- Cd2Hg2Mg3ZnSe8 [Cm]: DFT (LDA) (remark: doubtful: it includes the strain energy of another functional's geometry) energy of mixing from CdHgZn2Se4 and CdHgMg2Se4 in the Pmm2 structure 1.084 meV/atom
- Cd$_{2}$Hg$_{2}$MgZn$_{3}$Se$_{8}$ [Cm]: DFT-r2SCAN (remark: doubtful: it includes the strain energy of another functional's geometry) energy of mixing from CdHgZn2Se4 and CdHgMg2Se4 in the Pmm2 structure 1.805 meV/atom